Simulation summary

## silicon-doped AlGaN alloy (30% Al, doping level 10^19 cm^-3, growth conditions T = 1150 °C and Δμ(N) = −1 eV)
r²SCAN (Freysoldt) results
log10 of the free electron concentration in cm⁻³: 19.00
supersaturation of the n-type dopant: -0.0612 eV